First-principles data

formula & system & method & remark & Si 2p BE shift (reference: mean Si⁰ peak position inside the Si layer) [eV] \\
\hline
SiO2 on Si(001) (model 2) & Si atom (bonded to 4 O at 1.61 to 1.63 Å; 4.9 Å into the amorphous SiO2 from the interface) in a stack & HSE06 ΔSCF & atoms' shifts narrowly missed their lab check; one small model of the interface; the frozen core made Si's shifts 12% too large in test molecules; includes this model's interface dipole & 4.26 \\